InTe (space group P63/mmc), sheet, 2 layers by PBE+D3(BJ) -> electron affinity 4.10 eV
corundum-type In₂O₃ by hybrid DFT (HSE06) -> calculated band gap 2.77 eV; vs observed: optical gap = 3.7 eV (corundum (α))
Mg3S2Se (space group P3m1) by DFT (PBEsol) -> lattice constant a 4.059 Å, lattice constant c 9.959 Å
intermetallic CoPt, slab cut parallel to the (001) plane, ~9 Å thick ({311} of the parent cubic lattice) by DFT (PBEsol) -> work function 5.35 eV
Co (space group Fm-3m), Sn substituting for Co, 1 in 27 by DFT (PBE) (remark: doubtful) -> net spin moment of the cell 40.9 μB
LuAlGa₂O₆ (lutetium aluminum gallium oxide) (space group #8) by MACE-MPA-0+D3(BJ) (machine-learned potential) -> shear modulus (Hill average) 59.32 GPa, Young's modulus (Hill average) 156.0 GPa, highest zone-centre vibration of the computed cell 700.5 cm⁻¹, energy of mixing from LuGa3O6 and LuAl3O6 in the Cm structure 6.070 meV/atom, Poisson's ratio (Hill average) 0.315, longitudinal speed of sound in a polycrystal 5.852 km/s
Al₃P₂As (space group #44), (010) slab, slab thickness = 11.8 Å by DFT (PBEsol) -> electron affinity 4.54 eV
InGaAlSb₃ (indium gallium aluminum antimonide) (space group #44), (100) slab, slab thickness = 8.9 Å by DFT (PBEsol) -> electron affinity 4.02 eV
MnP-type NiGe, (010) slab, slab thickness = 5.1 Å by DFT-LDA -> work function 4.80 eV
NaMgF3 (space group Pnma) by HSE06@PBE -> calculated band gap 9.33 eV
ZrB₁₂ (zirconium boride) (space group #225), (001) slab, slab thickness = 11.1 Å by DFT (PBE) (remark: doubtful: it includes the strain energy of another functional's geometry) -> surface energy 3.77 J/m2
Ga₄YInAl₄N₁₀ (space group #6) by SevenNet-0 (machine-learned potential) -> shear modulus (Hill average) 78.76 GPa, Young's modulus (Hill average) 208.7 GPa, highest zone-centre vibration of the computed cell 705.6 cm⁻¹, energy of mixing from Ga2InAl2N5 and Ga2YAl2N5 in the R3m structure -13.74 meV/atom, Poisson's ratio (Hill average) 0.325, longitudinal speed of sound in a polycrystal 7.076 km/s
Sb₂Te₃ (space group #166), 2D sheet, 3 monolayers by revPBE+D3 -> electron affinity 4.29 eV
Y2ScInN4 (space group Cm) by PET-MAD-S 1.6 (machine-learned potential) -> shear modulus (Hill average) 101.0 GPa, Young's modulus (Hill average) 252.6 GPa, Poisson's ratio (Hill average) 0.250, longitudinal speed of sound in a polycrystal 7.044 km/s, transverse speed of sound in a polycrystal 4.069 km/s, elastic Debye temperature 566.4 K
CdO (cadmium oxide) (space group #216), (110) slab, slab thickness = 3.6 Å by hybrid DFT (HSE06) -> ionization energy 6.55 eV
intermetallic Fe₂Co (space group #155) by DFT (r2SCAN) -> density of states within about 0.4 eV of the Fermi level 1.462 states/eV per atom